Computed values

HSE gives the (11-20) surface of Zr3O [P6322] (5.6 Å film) a density of states within about 0.2 eV of the Fermi level of 0.485 states/eV per atom.
r²SCAN predicts that neutral Al_Ga in BeGaAlTe4 [I-4] (35-atom host supercell) has a mean outward shift of the defect site's first shell of neighbours of -0.006 Å and a largest shift of a host atom of 0.010 Å.